{"compound": "hexagonal Tl₃MnO₄", "space_group": "P6₃", "method": "HSE06", "computed Eg^dir [eV]": 2.72, "computed fundamental gap including spin–orbit effects [eV]": 2.66}
{"compound": "Mg2SeS", "space_group": "R3m", "method": "HSE06+D3", "computed Eg^dir [eV]": 3.90, "computed fundamental gap including spin–orbit effects [eV]": 3.76, "crystallographic density Dx [g cm⁻³]": 2.82, "E_hull (compound itself excluded from the hull) [meV per atom]": 113}